ωB97X-D3(BJ) gives the gas-phase reaction Sn(CH3)4 + HCl → Sn(CH3)3Cl + CH4 a length of the new tin–chlorine bond in the first reaction product of 2.35 Å, a Mayer bond order (MBO) of the newly formed Sn–Cl bond in the first product of 0.91, a Hirshfeld charge of Sn in the first product of 0.54 e, a r(H–C) for the bond formed in the second product of 1.10 Å and a second-product Mayer bond order for the newly created H–C bond of 1.00. ωB97X-D3(BJ) gives the prereaction complex for the ligand exchange SnCl2(g) + In(CH3)3(g) → Sn(CH3)Cl(g) + In(CH3)2Cl(g) (singlet state) a distance between the Sn and Cl atoms whose bond is broken in the reaction of 2.35 Å, a Mayer bond order of the Sn–Cl bond broken in the reaction of 0.97, a distance between the In and C atoms whose bond is broken in the reaction of 2.23 Å, a Mayer bond order of the In–C bond broken in the reaction of 0.80, a tin–carbon distance for the bond that the reaction forms of 2.83 Å and a bond order (Mayer) of the Sn–C bond formed on going from reactants to products of 0.30. ωB97X-D3(BJ) gives the transition structure for gas-phase silyl-group transfer between SnCl4 and Si2Cl6 to form Sn(SiCl3)Cl3 and SiCl4 (on the singlet surface) a breaking Sn–Cl bond length of 2.65 Å, a breaking-bond Sn-Cl MBO of 0.44, a breaking-bond distance r(Si–Si) of 2.72 Å, a Mayer bond index of the cleaving Si–Si bond of 0.45, a forming Sn–Si bond length of 2.94 Å and a Mayer bond index for the forming Sn-Si bond of 0.41.